| Crystal | Symmetry | System | Functional | Remark | Result |
|---|---|---|---|---|---|
| CoSi₂ | Fm3̄m, cubic | fluorite structure, [111] tension superimposed on a constant hydrostatic tension of 2 GPa, other stress components relaxed, stress and strain relative to the hydrostatic state | r2SCAN | not checked against measurements; approximate; only a few wavevectors were tested | critical true stress σc (phonon instability occurs first) 32.1 GPa; critical engineering tensile strain εc for the first lattice instability 23.5 % |
| Al | Fm3̄m, cubic | constant hydrostatic P = 4 GPa, tension ∥ [111], other σij relaxed, σ and ε referenced to the state under P alone | r2SCAN | not checked against measurements; approximate; only a few wavevectors were tested | critical true stress σc (phonon instability occurs first) 14.8 GPa; critical engineering tensile strain εc for the first lattice instability 17.1 % |
| Ta | Im3̄m, cubic | [221] tensile deformation with full transverse and shear relaxation | r2SCAN | not checked against measurements; approximate; only a few wavevectors were tested | true stress at the onset of the first instability (elastic) 22.9 GPa; critical engineering tensile strain εc for the first lattice instability 21.0 % |
| TiN | Fm-3m | under a constant hydrostatic tension of 2 GPa, in shear on (110) along [1-10], other stresses relaxed, stress and strain counted from the hydrostatic state | r2SCAN | not checked against measurements; approximate; only a few wavevectors were tested | critical true stress σc (phonon instability occurs first) 24.2 GPa; engineering shear strain γ at first instability 12.1 % |